V_O in a-In-Ga-O (In:Ga = 1:2), 180-atom sample no. 1 by r²SCAN (remark: a learned potential made the glass; not checked against measurements; the RPA puts such levels lower in energy; corrected for the glass's own relaxation) => thermodynamic (+2/0) level measured downwards from the conduction band minimum, with the site optimized separately for each charge state -0.35 eV